| Formula | Space group | Functional | Highest spin moment of any atom [μB] | Maximum absolute site-resolved orbital moment m_orb [μB] |
|---|---|---|---|---|
| CsUF6 | R-3 | PBEsol+SOC | 0.839 | 0.939 |